Simulation summary

crystal, method, d(Ni)_min at the bottom of the step [Å], adatom Bader charge at the step's foot [e], absolute Hirshfeld spin magnetic moment at the base of the step [μB]
isolated Ti adatom on Ni(111) at an A step (square microfacet), RPBE, 2.32, 1.15, 0.47